r2SCAN+rVV10 predicts that amorphous Sb29Ge28Si6S37 (remark: a learned potential made the glass; this method failed its lab check; its conductivities tend to be low) has a Allen-Feldman thermal conductivity (100 K) of 0.150 W/(m K), a Allen-Feldman thermal conductivity (150 K) of 0.161 W/(m K), a Allen-Feldman thermal conductivity (200 K) of 0.166 W/(m K), a Allen-Feldman thermal conductivity (250 K) of 0.169 W/(m K), a Allen-Feldman thermal conductivity (400 K) of 0.172 W/(m K) and a Allen-Feldman thermal conductivity (500 K) of 0.172 W/(m K).
r2SCAN+rVV10 predicts that glassy germanium-sulfur (26 at.% Ge and 74 at.% S) (remark: a learned potential made the glass; this method failed its lab check; its conductivities tend to be low) has a Allen-Feldman thermal conductivity (600 K) of 0.191 W/(m K).
r2SCAN+rVV10 gives amorphous Ta59Nb41 oxide (remark: a learned potential made the glass; this method failed its lab check; its conductivities tend to be low) a Allen-Feldman thermal conductivity (600 K) of 0.800 W/(m K).
r2SCAN+rVV10 gives glassy Ti₂₆.₁Bi₈.₇O₆₅.₂ (remark: a learned potential made the glass; this method failed its lab check; its conductivities tend to be low) a Allen-Feldman thermal conductivity (600 K) of 1.12 W/(m K).
r2SCAN+rVV10 gives glassy germanium-arsenic-tellurium (24 at.% Ge, 20 at.% As and 56 at.% Te) (remark: a learned potential made the glass; this method failed its lab check; its conductivities tend to be low) a Allen-Feldman thermal conductivity (600 K) of 0.129 W/(m K).
r2SCAN+rVV10 predicts that glassy silver-germanium-tellurium-selenium (17 at.% Ag, 47 at.% Ge, 31 at.% Te and 5 at.% Se) (remark: a learned potential made the glass; this method failed its lab check; its conductivities tend to be low) has a Allen-Feldman thermal conductivity (600 K) of 0.200 W/(m K).
r2SCAN+rVV10 predicts that glassy Si₂₁.₅Al₆Mg₆Sr₄.₂O₆₂.₃ (remark: a learned potential made the glass; this method failed its lab check; its conductivities tend to be low) has a Allen-Feldman thermal conductivity (600 K) of 1.07 W/(m K).
r2SCAN+rVV10 predicts that glassy In₁₂.₁Sn₁₀.₆Zn₇.₆Zr₇.₆O₆₂.₁ (remark: a learned potential made the glass; this method failed its lab check; its conductivities tend to be low) has a Allen-Feldman thermal conductivity (100 K) of 0.459 W/(m K), a Allen-Feldman thermal conductivity (150 K) of 0.617 W/(m K), a Allen-Feldman thermal conductivity (200 K) of 0.728 W/(m K), a Allen-Feldman thermal conductivity (250 K) of 0.805 W/(m K), a Allen-Feldman thermal conductivity (400 K) of 0.923 W/(m K) and a Allen-Feldman thermal conductivity (500 K) of 0.958 W/(m K).
r2SCAN+rVV10 predicts that amorphous Si64C36 at 2.618 g/cm³ (remark: a learned potential made the glass; this method failed its lab check; its conductivities tend to be low) has a Allen-Feldman thermal conductivity (600 K) of 1.07 W/(m K).
r2SCAN+rVV10 gives glassy Si₁₉.₉Hf₁₀.₁Pb₄.₉O₆₅ (remark: a learned potential made the glass; this method failed its lab check; its conductivities tend to be low) a Allen-Feldman thermal conductivity (600 K) of 0.632 W/(m K).
r2SCAN+rVV10 predicts that glassy In₂₂.₈Si₉.₈Mg₆.₇O₆₀.₆ (remark: a learned potential made the glass; this method failed its lab check; its conductivities tend to be low) has a Allen-Feldman thermal conductivity (600 K) of 0.801 W/(m K).
r2SCAN+rVV10 gives glassy Hf₃₁.₄La₂.₄O₆₆.₃ (remark: a learned potential made the glass; this method failed its lab check; its conductivities tend to be low) a Allen-Feldman thermal conductivity (600 K) of 0.996 W/(m K).
r2SCAN+rVV10 gives glassy Si₂₁.₆Al₇B₄.₂P₂.₁O₆₅.₂ (remark: a learned potential made the glass; this method failed its lab check; its conductivities tend to be low) a Allen-Feldman thermal conductivity (100 K) of 0.432 W/(m K), a Allen-Feldman thermal conductivity (150 K) of 0.603 W/(m K), a Allen-Feldman thermal conductivity (200 K) of 0.723 W/(m K), a Allen-Feldman thermal conductivity (250 K) of 0.810 W/(m K), a Allen-Feldman thermal conductivity (400 K) of 0.967 W/(m K) and a Allen-Feldman thermal conductivity (500 K) of 1.02 W/(m K).
r2SCAN+rVV10 gives glassy germanium-arsenic-selenium (45 at.% Ge, 6 at.% As and 49 at.% Se) (remark: a learned potential made the glass; this method failed its lab check; its conductivities tend to be low) a Allen-Feldman thermal conductivity (100 K) of 0.169 W/(m K), a Allen-Feldman thermal conductivity (150 K) of 0.181 W/(m K), a Allen-Feldman thermal conductivity (200 K) of 0.187 W/(m K), a Allen-Feldman thermal conductivity (250 K) of 0.189 W/(m K), a Allen-Feldman thermal conductivity (400 K) of 0.193 W/(m K) and a Allen-Feldman thermal conductivity (500 K) of 0.193 W/(m K).
r2SCAN+rVV10 predicts that glassy antimony-tellurium-selenium (36 at.% Sb, 42 at.% Te and 22 at.% Se) (remark: a learned potential made the glass; this method failed its lab check; its conductivities tend to be low) has a Allen-Feldman thermal conductivity (100 K) of 0.151 W/(m K), a Allen-Feldman thermal conductivity (150 K) of 0.159 W/(m K), a Allen-Feldman thermal conductivity (200 K) of 0.162 W/(m K), a Allen-Feldman thermal conductivity (250 K) of 0.163 W/(m K), a Allen-Feldman thermal conductivity (400 K) of 0.165 W/(m K) and a Allen-Feldman thermal conductivity (500 K) of 0.165 W/(m K).
r2SCAN+rVV10 gives amorphous Hf80La20 oxide (remark: a learned potential made the glass; this method failed its lab check; its conductivities tend to be low) a Allen-Feldman thermal conductivity (600 K) of 0.922 W/(m K).
r2SCAN+rVV10 gives amorphous Sb50Ga13Si7S30 (remark: a learned potential made the glass; the alloy has partly unmixed; this method failed its lab check; its conductivities tend to be low) a Allen-Feldman thermal conductivity (600 K) of 0.161 W/(m K).
r2SCAN+rVV10 predicts that glassy Si₄₀.₈Sr₂.₁O₄N₅₃.₁ (remark: a learned potential made the glass; this method failed its lab check; its conductivities tend to be low) has a Allen-Feldman thermal conductivity (100 K) of 0.448 W/(m K), a Allen-Feldman thermal conductivity (150 K) of 0.746 W/(m K), a Allen-Feldman thermal conductivity (200 K) of 0.983 W/(m K), a Allen-Feldman thermal conductivity (250 K) of 1.16 W/(m K), a Allen-Feldman thermal conductivity (400 K) of 1.48 W/(m K) and a Allen-Feldman thermal conductivity (500 K) of 1.59 W/(m K).
r2SCAN+rVV10 predicts that glassy Al₁₇.₉La₉.₃B₆.₂Si₅.₄O₆₁.₁ (remark: a learned potential made the glass; this method failed its lab check; its conductivities tend to be low) has a Allen-Feldman thermal conductivity (100 K) of 0.390 W/(m K), a Allen-Feldman thermal conductivity (150 K) of 0.549 W/(m K), a Allen-Feldman thermal conductivity (200 K) of 0.663 W/(m K), a Allen-Feldman thermal conductivity (250 K) of 0.744 W/(m K), a Allen-Feldman thermal conductivity (400 K) of 0.878 W/(m K) and a Allen-Feldman thermal conductivity (500 K) of 0.922 W/(m K).
r2SCAN+rVV10 gives amorphous In11Sn7Se82 (remark: a learned potential made the glass; this method failed its lab check; its conductivities tend to be low) a Allen-Feldman thermal conductivity (600 K) of 0.143 W/(m K).
r2SCAN+rVV10 gives glassy Al₂₀Sr₁₂Si₁₀.₂Ba₂.₂O₃₇.₈N₁₇.₈ (remark: a learned potential made the glass; this method failed its lab check; its conductivities tend to be low) a Allen-Feldman thermal conductivity (100 K) of 0.369 W/(m K), a Allen-Feldman thermal conductivity (150 K) of 0.519 W/(m K), a Allen-Feldman thermal conductivity (200 K) of 0.625 W/(m K), a Allen-Feldman thermal conductivity (250 K) of 0.701 W/(m K), a Allen-Feldman thermal conductivity (400 K) of 0.828 W/(m K) and a Allen-Feldman thermal conductivity (500 K) of 0.870 W/(m K).
r2SCAN+rVV10 gives glassy germanium-antimony-tellurium (37 at.% Ge, 14 at.% Sb and 49 at.% Te) (remark: a learned potential made the glass; this method failed its lab check; its conductivities tend to be low) a Allen-Feldman thermal conductivity (600 K) of 0.161 W/(m K).
r2SCAN+rVV10 gives amorphous Sb37Ge31Se32 (remark: a learned potential made the glass; this method failed its lab check; its conductivities tend to be low) a Allen-Feldman thermal conductivity (600 K) of 0.171 W/(m K).
r2SCAN+rVV10 predicts that glassy Si:H (12 at.% H, density 2.144 g/cm³) (remark: a learned potential made the glass; this method failed its lab check; its conductivities tend to be low) has a Allen-Feldman thermal conductivity (100 K) of 0.376 W/(m K), a Allen-Feldman thermal conductivity (150 K) of 0.488 W/(m K), a Allen-Feldman thermal conductivity (200 K) of 0.552 W/(m K), a Allen-Feldman thermal conductivity (250 K) of 0.591 W/(m K), a Allen-Feldman thermal conductivity (400 K) of 0.641 W/(m K) and a Allen-Feldman thermal conductivity (500 K) of 0.655 W/(m K).
r2SCAN+rVV10 predicts that amorphous H40Si37B18C5 at 2.195 g/cm³ (remark: a learned potential made the glass; the alloy has partly unmixed; this method failed its lab check; its conductivities tend to be low) has a Allen-Feldman thermal conductivity (100 K) of 0.363 W/(m K), a Allen-Feldman thermal conductivity (150 K) of 0.474 W/(m K), a Allen-Feldman thermal conductivity (200 K) of 0.542 W/(m K), a Allen-Feldman thermal conductivity (250 K) of 0.585 W/(m K), a Allen-Feldman thermal conductivity (400 K) of 0.651 W/(m K) and a Allen-Feldman thermal conductivity (500 K) of 0.670 W/(m K).
r2SCAN+rVV10 predicts that glassy germanium-arsenic-selenium (16 at.% Ge, 17 at.% As and 67 at.% Se) (remark: a learned potential made the glass; this method failed its lab check; its conductivities tend to be low) has a Allen-Feldman thermal conductivity (600 K) of 0.144 W/(m K).
r2SCAN+rVV10 predicts that glassy Zn₂₅.₇Ga₁₄.₂Si₄.₄O₅₅.₈ (remark: a learned potential made the glass; this method failed its lab check; its conductivities tend to be low) has a Allen-Feldman thermal conductivity (600 K) of 0.819 W/(m K).
r2SCAN+rVV10 gives glassy Zr₂₄.₇Mg₁₂.₅La₆.₁O₂₈.₄N₂₈.₄ (remark: a learned potential made the glass; this method failed its lab check; its conductivities tend to be low) a Allen-Feldman thermal conductivity (100 K) of 0.445 W/(m K), a Allen-Feldman thermal conductivity (150 K) of 0.625 W/(m K), a Allen-Feldman thermal conductivity (200 K) of 0.752 W/(m K), a Allen-Feldman thermal conductivity (250 K) of 0.839 W/(m K), a Allen-Feldman thermal conductivity (400 K) of 0.973 W/(m K) and a Allen-Feldman thermal conductivity (500 K) of 1.01 W/(m K).
r2SCAN+rVV10 predicts that glassy Ta₂₂.₆Al₈.₄O₆₉ (remark: a learned potential made the glass; this method failed its lab check; its conductivities tend to be low) has a Allen-Feldman thermal conductivity (100 K) of 0.344 W/(m K), a Allen-Feldman thermal conductivity (150 K) of 0.466 W/(m K), a Allen-Feldman thermal conductivity (200 K) of 0.556 W/(m K), a Allen-Feldman thermal conductivity (250 K) of 0.624 W/(m K), a Allen-Feldman thermal conductivity (400 K) of 0.745 W/(m K) and a Allen-Feldman thermal conductivity (500 K) of 0.787 W/(m K).
r2SCAN+rVV10 gives glassy SiB₁.₁₂₅C₉.₇₅N₀.₆₂₅ (density 3.133 g/cm³) (remark: a learned potential made the glass; the glass is under strong stress; this method failed its lab check; its conductivities tend to be low) a Allen-Feldman thermal conductivity (600 K) of 2.75 W/(m K).
r2SCAN+rVV10 predicts that glassy Hf₁₈.₃Al₁₀.₉Si₆O₆₄.₉ (remark: a learned potential made the glass; this method failed its lab check; its conductivities tend to be low) has a Allen-Feldman thermal conductivity (600 K) of 0.960 W/(m K).
r2SCAN+rVV10 gives glassy HZO (Zr:Hf = 56:44) (remark: a learned potential made the glass; this method failed its lab check; its conductivities tend to be low) a Allen-Feldman thermal conductivity (600 K) of 1.10 W/(m K).